Task: estimate the LAK on r²SCAN geometries result for a Zn atom (bonded to 4 O; 2.46 Å from the defect) at an O vacancy holding two H (charge +2; as one H on metal and a hydroxyl; the missing O was bonded to 1 Ga and 3 Zn; nearest metals Ga at 1.8 Å, Zn at 1.9 Å, Zn at 2.5 Å, Ga at 3.2 Å and Zn at 3.2 Å) in amorphous oxide of Ga and Zn in the atomic ratio 1:5 (remark: such values missed their lab check; a learned potential made the glass).
Answer: electric quadrupole interaction constant C_Q(⁶⁷Zn) -27.8 MHz